First-principles data

1. amorphous oxide with a metal composition of In:Ga:Zn = 2:1:3, In atom (neighbours O at 2.09, 2.14, 2.18, 2.23 and 2.24 Å; nearest metal Zn at 2.96 Å; 5.12 Å from the defect) at an O vacancy with one H 3.5 Å away (charge 0; as H on metal; the missing O was bonded to 1 Ga and 3 Zn; the metals nearest to the vacant site are Zn at 1.6 Å, Zn at 2.0 Å, Zn at 2.0 Å, Zn at 2.2 Å and Zn at 3.2 Å): r²SCAN (remark: a learned potential made the glass; this form is never the stable one in HSE06) s-channel spin population in the atom's projector augmented-wave sphere 0.004 electrons, p component of the local spin magnetization in the PAW sphere 0.001 electrons, d-projected spin population within the atomic PAW sphere 0.000 electrons